Compound & Space group & Case & Theory & Remark & Result \\
\hline
rearranged form of bare β-Si3N4(0001) & - & one impact of a neutral 5 eV Cl atom, incident along the normal, on a line that passes 1.78 Å from N 0.8 Å below the top and 0.46 Å from Si 1.9 Å below the top, slab at 0 K, at the moment of the greatest force on the projectile & r2SCAN molecular dynamics & one trajectory, not a mean & instantaneous force on the projectile 13.5 eV/Å; internuclear distance between the projectile and the closest Si atom 1.84 angstrom; depth of the projectile relative to the highest host atom (positive below, negative above) 0.15 angstrom \\
C & Fd$\bar{3}$m, #227 & substitutional indium, charge 0, spin 1/2, about C3v symmetry, nucleus: In with 12 C at 1.89 to 2.61 Å, part of the defect, 1.95 Å from the atom with the most spin & DD-PBE0 on HSE06 geometries & the isotropic part lacks core polarization & ¹¹⁵In isotropic hyperfine constant -313 MHz; b(¹¹⁵In) (A∥ = a + 2b) 147 MHz \\
bare (010) surface of NiSi (space group Pnma, b < a and b < c) & - & surface Ni atom (bonded to 4 Si, and to Cl of the adsorbate; 0.2 Å above the adsorbate-free surface's top heavy atom; one of 2 alike) beside intact adsorbed GeCl4, coverage = 0.89/nm2 & RPBE ΔSCF on r2SCAN+rVV10 geometries & its lab check passed, but had no case like this; the thin slab distorts; the surface is metastable, as it has a lower form; partly dissociated, with a bond stretched by over 18%; its calibration, in a metal, may not carry over; at best metastable, as a reacted form is lower & Ni 2p3/2 binding energy (referenced to the Fermi level, calibrated to one measured line) 852.85 eV \\
HfO$_2$ layer on the (0001) surface of GaN & - & N atom (bonded to 4 Ga at 1.91 to 2.00 Å; 2.0 Å from the defect's centre; 1.5 Å into the GaN from the interface at the Ga face (0001) of GaN) at a Ga dangling bond (backed by three N) (charge 0; spin moment 1 μB; 0.7 Å into the GaN from the interface at the Ga face (0001) of GaN) in a stack & r2SCAN ΔSCF on HSE06 geometries & atoms' shifts narrowly missed their lab check; one small model of the interface; the mean of any spin-split line & N 1s chemical shift relative to the same atom in the absence of the defect -0.09 eV \\
amorphous Nb2O5 & - & one triplet O2 molecule & rev-vdW-DF2 on r2SCAN+rVV10 geometries & not checked against measurements; a learned potential made the glass; the search can miss sites where the gas takes an electron or reacts; in some cells what the saddle joins is unconfirmed, or the top is approximate, as no saddle converged, or a lower path may be missing, or counted from a lower form of the glass & activation energy for diffusion, from the most stable site to the top of the easiest path through the glass (median of 5 cells) 1.76 eV \\
non-crystalline In-Ga oxide of metal composition In:Ga = 1:2 & - & Ga atom (bonded to 5 O at 1.91 to 2.03 Å), defect-free, melt-quenched sample 4 & r2SCAN & such values missed their lab check; a learned potential made the glass & ⁷¹Ga quadrupolar coupling constant C_Q -13.6 MHz; quadrupole asymmetry parameter η 0.46 \\
the aqueous cleavage of the Si-H bond of Si(SiH3)3-H (a cluster model of silicon) by HF & - & 1 further explicit water, etchant at 1 mol/L, direct path with no adduct & ωB97M-V/SMD//B3LYP-D4 & this method missed its lab check & reactant-complex free energy at 25 °C, referenced to the free reactants 23.8 kJ mol⁻¹; Gibbs energy of the activated complex minus that of the isolated reactants at 25 °C (Si–F formation and Si–H rupture with 2-fold hydrogen transfer) 153.4 kJ mol⁻¹; Gibbs free energy of the product complex relative to the separated reactants at 25 °C -28.0 kJ mol⁻¹ \\
CH$_3$CH(CH$_3$)OH(ads) → CH$_3$C(CH$_3$)OH(ads) + H(ads) on Ru(0001) at an O precoverage of 9.8 nm⁻² & - & cell cross-section 1.02 nm^2 & optB88-vdW//rev-vdW-DF2 & the same calculation in rev-vdW-DF2 missed its lab check on clean surfaces' barriers; the barrier may be too high, as the path starts above the reactants' lowest state; the barrier may be too low, as DFT didn't follow the whole path & E$_a$ from the adsorbed reactant 1.68 eV; apparent activation barrier, referenced to the gas-phase reactant 0.35 eV \\
clean Rh(111) surface & - & band of the O-C stretch of CH3 bonded to O (one mode per cell) at the reacting site before the step OMe* + H* → MeOH (earlier: MeOH dissociates at a bond to H), supercell cross-section 1.0 nm² & r2SCAN+rVV10 & not checked against measurements & I$_{IR}$ per cell (E ⊥ surface) 58 km/mol \\
alpha-Al$_2$O$_3$ & R$\bar{3}$c, #167 & defect pair of a vacant aluminum site and germanium substituting for aluminum, lowest formation energy configuration for each q & DD-r2SCAN & the spin is unsure; the supercell may bias an open shell's anisotropy; not checked against measurements & slope of the defect formation energy versus biaxial strain in the (001) plane (tensile positive) for charge state 0 -62 meV/%; minimum ∂E$_{form}$/∂ε over orientations, uniaxial tension along [100] with lateral relaxation, charge state 0 -38 meV/%; strain derivative of the defect formation energy for uniaxial stress along [100] (tensile strain positive), charge state 0, maximum over defect orientations -10 meV/% \\
4H-CSi & - & defect pair of hydrogen in an interstitial position and chlorine substituting for carbon, hexagonal C site, spin moment 1 μB in charge state +1 and 0 μB in charge state 0, metastable in charge state +1 & r2SCAN + one-dimensional multiphonon theory with HSE06 coupling & depends on the cell's size; from an extrapolated curve; other routes probably dominate; such values missed their lab check badly, and real capture can be far faster & direct nonradiative multiphonon hole capture cross section at room temperature, initial charge state 0 1e-24 cm² \\
surface-hydroxylated m-HfO$_2$(001) (7.6 OH_br/nm²) & - & O atom (bonded to C, and to 2 Hf of the surface; accepting an H bond from O) of intact adsorbed CO2, coverage = 0.95/nm2 & HSE06 ΔSCF on r2SCAN+rVV10 geometries & not checked against measurements; a bond of the surface opens & O 1s binding energy minus that of O bonded to C in gaseous CO$_2$ -4.56 eV \\
H2 adsorbed on Ir(211) precovered with 14.6 F per nm² & - & 1.09 nm² cell & rev-vdW-DF2 & the layer has a lower arrangement that the search missed & H–H bond distance in the adsorbate 0.75 angstrom \\
1.56 at.% Cd-substituted Ge (Fd-3m, impurity density 6.8×10²⁰ cm⁻³) & - & neutral dopants in a periodic supercell, undoped r2SCAN lattice parameters, without SOC, CBM taken at L & r2SCAN & not checked against measurements; the band is ill-defined at some k-points; the Fermi level is uncertain & ε$_v$ − ε$_F$ 0.430 eV; conduction band minimum relative to the Fermi level 0.675 eV \\
α-cristobalite SiO$_2$(101) surface with a single-silanol density of 4.9 nm⁻² & - & reaction O-AlMe(OiPr)* + OH → O-Al(OH)(OiPr)* + Me (ligand's substitution by a radical; following O-H* + AlMe2(OiPr) → O-AlMe(OiPr)* + CH4; the grafted Al is bonded to one O and one OH of the surface), periodic surface cell, 1.63 nm² & r2SCAN+rVV10 & an electron probably moves on adsorption; the surface has already gained unpaired spins & ΔE$_{ZPE}$ of adsorption, prior to reaction 0.08 eV \\
non-crystalline Ga-Zn oxide of metal composition Ga:Zn = 1:5 & - & O atom (bonded to 1 Ga and 3 Zn; 3.58 Å from the defect) at an O vacancy holding two H (charge +2; as one H on metal and a hydroxyl; the missing O was bonded to 2 Ga and 1 Zn; nearest metals Ga at 1.7 Å, Zn at 2.0 Å, Ga at 2.9 Å, Zn at 3.0 Å and Ga at 3.3 Å) & HSE06 on r2SCAN geometries & such values missed their lab check; a learned potential made the glass & ¹⁷O QCC (C_Q) 2.17 MHz \\
non-crystalline In-Zn oxide of metal composition In:Zn = 2:1 & - & O atom (bonded to 2 In and 1 Zn; to 2 In and 2 Zn without the defect; 2.65 Å from the defect) at interstitial H (charge +1; as a hydroxyl; nearest metals Zn at 2.5 Å, In at 2.6 Å, In at 2.7 Å, In at 3.1 Å and Zn at 3.1 Å) & r2SCAN & not checked against measurements; a learned potential made the glass; includes a lasting rearrangement of the glass; without the cell's charged background, about 0.2 eV higher per unit of positive charge; with the core hole its sign may differ & ΔE$_B$(O 1s, initial state) with respect to the pristine-film O average -0.47 eV; O 1s binding energy shift in the initial-state approximation, relative to the same atom without the defect -0.62 eV \\
zinc-blende CdS & F-43m & interstitial Au, with the pure elements as reservoirs & r2SCAN with HSE06 band edges & a lower state may be missing; not checked against measurements & defect formation enthalpy with the Fermi energy at midgap 1.03 eV; favored charge state for the Fermi level at the gap center 1 e \\
zinc interstitial in amorphous Si$_2$N$_2$O & - & charge state q = +2, electron chemical potential at midgap, average over the cells' most stable sites & PBEsol on r2SCAN geometries & not checked against measurements; a learned potential made the glass; the guest binds to a flaw of the glass in some cells & solution energy with bulk zinc as the reference state 2.17 eV; solution energy (atomic Zn reference) 0.59 eV \\
gas-phase dissociative ionization e⁻ + MgCp(tBu) → Mg(tBu) + Cp⁺ + 2 e⁻ & - & - & B2GP-PLYP-D3(BJ)//ωB97X-D3(BJ) & not checked against measurements & reaction threshold energy from thermochemistry at 0 K 11.76 eV \\
hydroxyl-terminated hexagonal La$_2$O$_3$(0001) with a surface OH density of 10.0 nm⁻² & - & Br atom (bonded to 2 La of the surface; accepting 2 H bonds from O) of reacted HBr (split into Br (on La) and H (on O)), coverage = 0.83/nm2 & PBEsol ΔSCF on r2SCAN+rVV10 geometries & not checked against measurements; one of several forms of this termination; the surface is metastable, as it has a lower form; other products may be lower; a little less sure, as it converged slowly & Br 3d5/2 binding energy minus that of Br bonded to H in gaseous HBr -5.13 eV \\
cobalt interstitial in amorphous As$_2$Se$_3$ & - & q = 0, mean over supercells & r2SCAN & a learned potential made the glass; the guest binds to a flaw of the glass in some cells & Q$_{Bader}$(Co) at the initial minimum of the migration path 0.60 e; M$_{tot}$ (initial state of migration) 2 μB; nearest-neighbour distance of Co in the initial state of migration 2.32 angstrom; deformation energy of the glass, initial site of the hop 1.54 eV \\
ordered Hf$_{0.5}$Zr$_{0.5}$O$_2$ & Pc, #7 & cobalt substituting for hafnium, polar orthorhombic phase, Hf and Zr in alternate (001) planes, charge +1, spin 1, about C1 symmetry, nucleus: O with 2 Hf at 2.01 to 2.23 Å and 1 Zr at 2.16 Å, 4.01 Å from the atom with the most spin & HSE06 & a lower, rearranged state exists; the ground state is unsure & ¹⁷O isotropic hyperfine coupling constant -4.05 MHz; anisotropic ¹⁷O hyperfine coupling constant b (A∥ = a + 2b) -3.63 MHz; eQV_zz/h at the ¹⁷O nucleus 1.72 MHz; η 0.47; Voronoi atomic spin population ρ 0.039 electrons; s-projected spin magnetization within the atom's PAW sphere 0.001 electrons \\
amorphous In-Ga-Zn oxide (In:Ga:Zn = 1:4:1) & - & Zn atom (bonded to 5 O at 1.94 to 2.39 Å), defect-free, quenched sample 8 & r2SCAN & such values missed their lab check; a learned potential made the glass & QCC C_Q for Zn-67 -17.5 MHz; quadrupole asymmetry parameter η 0.39 \\